Computed values

1. Sc₂Ni₅RhB₄ (space group #65): DFT-PBEsol (remark: doubtful: the cell and its end members may not have kept one structure) energy of mixing ΔE_mix (reference states: ScRh₃B₂ and ScNi₃B₂, both in space group P6/mmm) -3.217 meV atom⁻¹